Computed values

methylated a-SiO₂ slab modeling SiOCH, bearing 2.8 Si-CH₃ groups and 1.4 OH groups per nm², H2 adsorbed on a full inhibitor layer of acetic acid (bound by AcOH + OH* → C2H3O2* + H2O; 0.7 per nm²), 1.45 nm² cell, gas at 10 Pa / transition-state theory on ωB97M-V//r2SCAN+rVV10 (remark: r2SCAN+rVV10 missed its lab check on layers' densities and losses; one patch of a glass that a learned potential made; the slab may have a lower form) / log₁₀ of the equilibrium fractional surface coverage of the undissociated molecule at 250 °C, reactions excluded: -7.3